First-principles data

Within r2SCAN+U, Ba₂GdMoO₆ [C2/m] is found to have a stiffness coefficient c11 of 272 GPa, a stiffness coefficient c12 of 82.2 GPa, a stiffness coefficient c13 of 59.2 GPa, a stiffness coefficient c22 of 281 GPa, a stiffness coefficient c23 of 85.7 GPa and a stiffness coefficient c33 of 253 GPa.
F₈Ni₂Yb [C2] was studied in HSE06, where its theoretical minimum direct band gap equals 2.03 eV.
Within r2SCAN, Sr2Ag6P5 [I4/mmm] is found to have a reflectivity for light of wavelength 450 nm of 37 %, a reflectivity for light of wavelength 550 nm of 35 %, a reflectivity for light of wavelength 633 nm of 32 % and a reflectivity for light of wavelength 650 nm of 32 %.
Ba₃CrO₅ [I4/mcm] was studied in HSE06, where its highest Cr on-site moment magnitude within atom-centered spheres equals 1.51 μB.
Ca2ScZrAs4 [P2/m] was studied in r2SCAN, where its reflectance dip wavelength equals 410 nm and its reflectance at the dip minimum equals 25 %.
AuFeV [I4mm] was studied in r2SCAN, where its N(EF) with SOC equals 0.48 per eV per atom.
Within r2SCAN, AlY₂ [Pnma] (remark: metallic, and in good metals electrons carry most of the heat) is found to have a bulk-to-shear modulus ratio of 1.84, a vl of 4.80 km/s, a shear-wave speed cs of 2.69 km/s, a mean sound velocity vm of 3.00 km/s, a Debye temp. of 298 K and a minimal lattice thermal conductivity (k_min) of 0.63 W/m·K.
Li₃Se₆TbY₂ [C2/m] was studied in r2SCAN shifted to the HSE06 gap, where its refractive index at 589 nm normal to the ab plane equals 2.53, its real part of the refractive index for E ∥ a at 589 nm equals 2.67 and its n (E ∥ b, λ = 589 nm) equals 2.67.
As₂Mg₂Sr [P3̄m1] was studied in r2SCAN+rVV10, where its bulk-to-shear modulus ratio equals 1.32, its vl equals 5.30 km/s, its shear-wave speed cs equals 3.26 km/s, its mean sound velocity vm equals 3.59 km/s, its Debye temp. equals 367 K and its minimal lattice thermal conductivity (k_min) equals 0.77 W/m·K.
Within r2SCAN, CaCuSb [P6₃/mmc] is found to have a D(EF) of 0.024 per eV per atom.
CoSnAs [Pmn21] was studied in r2SCAN, where its Co 3d orbital occupancy per atom equals 7.9, its occupied Co 3d band centre relative to EF equals -1.77 eV, its Sn 5s orbital occupancy per atom equals 1.5, its occupied Sn 5s band centre relative to EF equals -6.88 eV, its Sn 5p orbital occupancy per atom equals 2.5 and its occupied Sn 5p band centre relative to EF equals -3.24 eV.
Li₄Np₃PdS₈ [C2/m] was studied in r2SCAN, where its magnetic moment on the palladium atom equals -0.04 μB.